DFT results

[r2SCAN meta-GGA] ScHfP2 [I4_1/amd], Zr(Hf), sublattice concentration 1/8: lattice parameter a = 5.257 Å, c lattice constant = 10.56 Å, ⟨dNN⟩ (dopant site, 6-fold coordination) = 2.648 Å, change in average atomic volume = 0.280 %
[r2SCAN meta-GGA] YSc4CuS8 [R3m]: lattice parameter a = 7.513 Å, c lattice constant = 18.76 Å
[r2SCAN meta-GGA] Ta2Nb3Ru5 [P2/m], Pb substituting for Ta, 1 in 6: lattice parameter a = 6.951 Å, lattice constant b = 3.086 Å, c lattice constant = 7.452 Å, ⟨dNN⟩ (dopant site, 8-fold coordination) = 2.739 Å, change in average atomic volume = 0.747 %
[r2SCAN meta-GGA] V6GaRh [Pm-3]: lattice parameter a = 4.751 Å, ρ_calc = 7.404 g/cm³, average nearest-neighbor distance = 2.428 Å, mean separation ⟨d⟩ between gallium and its 12 closest neighbors = 2.661 Å
[r2SCAN meta-GGA] SrCu3Ge2 [P6_3/mmc], Li(Cu) (7-fold site), sublattice concentration 1/18: lattice parameter a = 4.127 Å, c lattice constant = 14.48 Å, ⟨dNN⟩ (dopant site, 7-fold coordination) = 2.552 Å, change in average atomic volume = 0.527 %
[r2SCAN meta-GGA] Rh8Pt3 [C2/m]: lattice parameter a = 8.576 Å, lattice constant b = 3.839 Å, c lattice constant = 9.795 Å
[r2SCAN meta-GGA] Ga7HgP4As4 [P1], close pair: lattice parameter a = 9.599 Å, lattice constant b = 9.597 Å, c lattice constant = 9.593 Å, minimum Hg–Hg separation = 3.109 Å
[r2SCAN meta-GGA] L21 NbRu2Al, Pd(Al), sublattice concentration 1/8: lattice parameter a = 6.159 Å, ⟨dNN⟩ (dopant site, 8-fold coordination) = 2.732 Å, change in average atomic volume = 0.244 %
[DFT (PBEsol)] NpB2C [R-3m]: lattice parameter a = 6.502 Å, c lattice constant = 10.48 Å [observed: a = 6.532, c = 10.769 Å (ThB2C type)]
[r2SCAN meta-GGA] IrBiTe [P2_13]: lattice parameter a = 6.567 Å
[r2SCAN meta-GGA] ScGaAl2N4 [Cmmm], Ge(Ga), sublattice concentration 1/4: lattice parameter a = 5.993 Å, lattice constant b = 8.408 Å, c lattice constant = 2.982 Å, ⟨dNN⟩ (dopant site, 6-fold coordination) = 2.011 Å, change in average atomic volume = -0.263 %
[r2SCAN meta-GGA] HfZr2Se3Te3, Sb(Te) (site 3 of 3) in a sheet, sublattice concentration 1/9: lattice parameter a = 3.852 Å, lattice constant b = 20.29 Å, z_max − z_min of the atomic positions = 3.748 Å, ⟨dNN⟩ (dopant site, 3-fold coordination) = 2.891 Å, ΔA_atom/A_atom = -1.046 %
[DFT (PBEsol)] CuAl2O4 [Fd-3m], S substituting for O, 1 in 16: lattice parameter a = 8.177 Å, ⟨dNN⟩ (dopant site, 4-fold coordination) = 2.281 Å, change in average atomic volume = 3.539 %
[r2SCAN+D3(BJ)] Ga8TeSe3S4 [P1], P(Se) (site 2 of 3), sublattice concentration 1/6: lattice parameter a = 3.725 Å, lattice constant b = 6.429 Å, c lattice constant = 16.07 Å, ⟨dNN⟩ (dopant site, 3-fold coordination) = 2.300 Å, change in average atomic volume = -1.913 %
[r2SCAN meta-GGA] La2NiGa6 [Fm-3m]: lattice parameter a = 8.913 Å, ρ_calc = 7.080 g/cm³, average nearest-neighbor distance = 2.650 Å, shortest nearest-neighbor distance = 2.504 Å
[DFT (PBEsol)] Mg4Ce2PtCu [Pm]: lattice parameter a = 4.259 Å, lattice constant b = 8.153 Å, c lattice constant = 5.430 Å, ρ_calc = 6.090 g/cm³, average nearest-neighbor distance = 2.792 Å, mean separation ⟨d⟩ between copper and its 9 closest neighbors = 2.831 Å
[r2SCAN meta-GGA] La4Ni3O8 [Fmmm], Al(Ni) (site 1 of 2), sublattice concentration 1/6: lattice parameter a = 5.614 Å, lattice constant b = 5.615 Å, c lattice constant = 26.19 Å, ⟨dNN⟩ (dopant site, 4-fold coordination) = 1.871 Å
[r2SCAN meta-GGA] V3Al2C [P4_132], Cd(Al), sublattice concentration 1/8: lattice parameter a = 6.670 Å, ⟨dNN⟩ (dopant site, 12-fold coordination) = 2.749 Å, change in average atomic volume = 1.386 %
[r2SCAN meta-GGA] TiNb5Al2C4 [P3m1]: lattice parameter a = 3.122 Å, c lattice constant = 19.00 Å
[r2SCAN meta-GGA] CaPdBN [P4/nmm], C(N), sublattice concentration 1/8: lattice parameter a = 3.766 Å, c lattice constant = 7.639 Å, mean dopant–nearest-neighbour distance = 1.428 Å, change in average atomic volume = 0.699 %
[r2SCAN+D3(BJ)] 4H(a)-TaSe2: lattice parameter a = 3.448 Å, c lattice constant = 25.69 Å [observed: a = 3.43 Å (4Ha)]
[r2SCAN meta-GGA] Co2Ga2Sn [P-3m1]: lattice parameter a = 4.184 Å, c lattice constant = 4.871 Å, ρ_calc = 8.455 g/cm³, average nearest-neighbor distance = 2.411 Å, shortest nearest-neighbor distance = 2.385 Å
[r2SCAN meta-GGA] Mg2Cd2SeTe3 [C2], I substituting for Te (site 2 of 3), 1 in 12: lattice parameter a = 9.107 Å, lattice constant b = 12.84 Å, c lattice constant = 9.078 Å, ⟨dNN⟩ (dopant site, 4-fold coordination) = 3.036 Å, change in average atomic volume = 1.613 %
[r2SCAN meta-GGA] Y5Si3 [P63/mcm], Na substituting for Si, 8.33% Na: lattice parameter a = 8.511 Å, c lattice constant = 6.393 Å, ⟨dNN⟩ (dopant site, 11-fold coordination) = 3.300 Å, change in average atomic volume = 1.614 %